Simulation summary

We ran DFT (r2SCAN) on an In atom (bonded to 6 O; 2.82 Å from the defect) at interstitial H (charge -1; as a hydroxyl; nearest metals In at 2.7 Å, In at 2.8 Å, In at 2.8 Å, Ga at 2.8 Å and Ga at 2.9 Å) in low-density amorphous InGaZnO4 (4.75 g/cm³) (remark: not checked against measurements; a learned potential made the glass; it may ionize in a larger cell; metals trap two of the electrons, and in HSE06 such forms are almost never as stable as charge +1; includes a lasting rearrangement of the glass; without the cell's charged background, about 0.2 eV higher per unit of positive charge; with the core hole its sign may differ) and found that its initial-state In 1s binding-energy shift (relative to its element's mean in the defect-free film) is -0.28 eV and its initial-state In 1s binding-energy shift (relative to the same atom without the defect) is 0.31 eV.